Crystal	Space group	System	Method	Remark	Result
Ga2AlBN4	R3m	-	r2SCAN+SOC	-	directionally averaged hole effective mass (harmonic mean) 0.553 m_0
MnP-type PdSi	Pnma	-3.6% biaxial strain in the (100) plane, other dimensions held	LAK	-	electronic DOS in a window of about ±0.2 eV centered on the Fermi energy 0.256 states/eV per atom
PbCrF6	R-3	-	MS-B86bl	-	electronic DOS in a window of about ±0.2 eV centered on the Fermi energy 0.789 states/eV per atom; spin polarization ratio near the Fermi energy 100 %; highest spin moment of any atom 2.030 μB
ScTiZr6Cu4	I4mm	biaxially strained by -2.4% in the (001) plane	r2SCAN	without LO-TO splitting	highest Γ-point phonon frequency 263 cm^-1